Simulation summary

intermetallic ZrCoCu (101) in Imma, #74
functional: DFT-r2SCAN
remark: perhaps lowered by a distortion
E_surf: 2.0 J/m²

Ca4PtZn3 in Pmm2, neutral Zn vacancy
functional: DFT-r2SCAN
change in total supercell magnetisation on introducing a vacancy: 0.00 μB

lutetium palladium oxide Lu2PdO4 in P21/c, #14
functional: DFT-HSE06
calculated band-gap energy: 3.3 eV

rhodium zinc boride Rh2Zn2B in Cmcm, #63
functional: DFT-r2SCAN
volume per atom: 12 Å³ per atom

intermetallic Hf2CoCuSn2 (100) in I-42d, #122, without spin polarization
functional: DFT-r2SCAN
E_surf: 2.0 J/m²

intermetallic NaCu2Ga3 in Cmcm, #63
functional: DFT-r2SCAN
modulus of rigidity: 32 GPa
Young's modulus: 83 GPa

InGaAsP in Pmm2
functional: r²SCAN+rVV10
heat of formation: -0.4 eV per atom

Na3B5O8S in P21/c, #14, interstitial H (H_i)
functional: the study of a defect (r²SCAN, against HSE06's band edges)
defect formation energy (DFE) with EF at the center of the band gap, under defect-favoring growth conditions: 1.39 eV

strontium magnesium nitride SrMg2N2 in P-3m1, #164
functional: DFT-HSE06
calculated band-gap energy: 3.0 eV

yttrium gallium oxide Y3GaO6 in R-3, #148
functional: r²SCAN+rVV10
volume per atom: 13 Å³ per atom

Hf2AlC MAX phase in P63/mmc
functional: DFT-PBEsol
modulus of rigidity: 111 GPa
Young's modulus: 264 GPa

α-arsenic triselenide, interstitial H (H_i)
functional: the study of a defect in DD-RSH-CAM (with r²SCAN+rVV10's lattice and size correction)
defect acceptor level above the VBM (DD-RSH-CAM): 1.29 eV
min(ET − EV, EC − ET) for the deepest defect level in DD-RSH-CAM: 0.96 eV
depth of the hydrogen interstitial donor level below the conduction band edge, from DD-RSH-CAM: 0.96 eV
E_f(H_i⁺) at the VBM (DD-RSH-CAM, relative to H2 gas): 0.32 eV

Cu2CdSnSeS3 in Cm, #8
functional: DFT-r2SCAN
volume per atom: 22 Å³ per atom

DyVO3 in Pnma, (121) surface, on: anion
functional: r²SCAN+U
energy of adsorption Ead of H bound to an anion: -0.19 eV

lead tin sulfide PbSnS2 in P21/m, #11
functional: r²SCAN+rVV10
magnetization M: 0.0 Bohr magnetons per atom

HgZn7In8P8S8 in P1, #1
functional: DFT-HSE06
bandgap calculated with spin–orbit coupling (SOC): 1.52 eV
mass per unit volume: 4.61 g cm⁻³
E_compound − E_competing phases: 56 meV/atom